Computed values

According to vdW-DF2, atomic N adsorbed on bare CoSi2(111), ending in a Si-Co-Si trilayer (surface coverage 0.91 /nm²) (remark: not checked against measurements; a bond of the surface opens) has an adsorption energy (negative if bound) of -4.94 eV and a binding energy relative to ½ N$_{2}$ (negative = more stable than ½ N$_{2}$) of 0.18 eV. At the r2SCAN+rVV10 level, a free-standing (112) slab of tetragonal (P42/nmc) HfO$_{2}$ with 7 cation layers (clean slab, indexed to a 3.6 × 3.6 × 5.2 Å bulk cell) (remark: not checked against measurements; the film left that phase as it relaxed, and what it became depends on the search) shows an average bond length d$_{avg}$ of O coordinated to 2 metal atoms at the surface with higher E$_{vac}$ of 2.00 Å, an average net Bader charge of O with 2 cation neighbors at the face with the higher E$_{vac}$ of -1.26 e, an average bond length d$_{avg}$ of O coordinated to 3 metal atoms at the surface with higher E$_{vac}$ of 2.10 Å and an average net Bader charge of O with 3 cation neighbors at the face with the higher E$_{vac}$ of -1.31 e. According to r²SCAN, an O atom (bonded to 3 In; 2.57 Å from the defect) at an O vacancy holding two H (charge +2; as one H on metal and a hydroxyl; the missing O was bonded to 4 In; nearest metals In at 1.9 Å, In at 2.2 Å, In at 2.3 Å, In at 2.3 Å and Zn at 3.5 Å) in amorphous In-Zn oxide (In:Zn = 1:1) (remark: not checked against measurements; a learned potential made the glass; without the cell's charged background, about 0.2 eV higher per unit of positive charge; with the core hole its sign may differ) has an O 1s binding energy shift in the initial-state approximation, relative to the O mean in the pristine film of -0.11 eV and a ΔE$_{B}$(O 1s, initial state) with respect to the same site in the defect-free cell of 0.32 eV. According to LDA, perovskite SrTiO3 ((001) film at +3% biaxial strain, space group Ima2) (remark: not checked against measurements) has a calculated E$_{g}$ of 2.35 eV. According to r²SCAN, oxygen vacancy in Mo(110)/a-Al$_{2}$O$_{3}$/Mo(110) stack (within the amorphous Al$_{2}$O$_{3}$ layer, d = 3.3 Å from the electrode's outermost plane, interface 2, 3 Al neighbours, 8.9×10¹³ cm^-2) (remark: one site in one model; includes a wider rearrangement of the stack; not checked against measurements) has a defect formation energy, E$_{F}$ set by the metal electrode, μ from the total energy of the O$_{2}$ molecule of 5.88 eV, a scavenging energy for moving this site's O to an interstitial site inside the electrode (negative = favourable) of 5.13 eV and a segregation energy of this site's O to the nearer interface (negative = segregation favored) of 1.99 eV. According to ωB97X-D3(BJ), gaseous GaMe2(NiPr2)⁺ (doublet, cation of: (diisopropylamido)dimethylgallium) has a zero-point energy of 7.285 eV. At the HSE06 level, a substitutional Al impurity at the Si site in alpha-N$_{4}$Si$_{3}$ (at the 6c position, 4 × N at ⟨d⟩ = 1.73 Å) (remark: not checked against measurements) shows an emission linewidth at room temperature for electron capture by the 0 charge state of 0.67 eV. At the harmonic transition-state theory on RPBE//rev-vdW-DF2 level, SiHF$_{3}$* dissociation to SiF$_{3}$* + H* on the Ti$_{5}$Si$_{3}$(0001) surface exposing both Si and Ti (remark: the program warned about an electronic state; its magnetic state may differ from rev-vdW-DF2's; the barrier may be too low, as DFT didn't follow the whole path; it probably has a faster way to split) shows a lg(k$_{fwd}$/s⁻¹) at 200 °C of 10.9, a lg(k$_{fwd}$/s⁻¹) at 300 °C of 11.3 and a lg(k$_{fwd}$/s⁻¹) at 400 °C of 11.7.